First-principles data

gaseous CH3CCl3⁺, doublet, in loosely held pieces, cation of: 1,1,1-trichloroethane by ωB97X-D3(BJ) -> minimum Hirshfeld charge on a single Cl atom 0.07 e, most positive chlorine Hirshfeld atomic charge 0.27 e, minimum Hirshfeld spin population on any Cl atom 0.00, highest Cl Hirshfeld spin population 1